Simulation summary

HgCd₂Te₂Se (Cmc2₁, No. 36) / r²SCAN+rVV10 / density: 6.46 g/cm^3 / decomposition energy (negative if stable): 35 meV atom⁻¹ / cohesive energy of the solid: 2.29 eV atom⁻¹
ScCdSn (Cmmm, No. 65) / r²SCAN+rVV10 / shear elastic modulus: 40 GPa / Young's modulus of elasticity: 101 GPa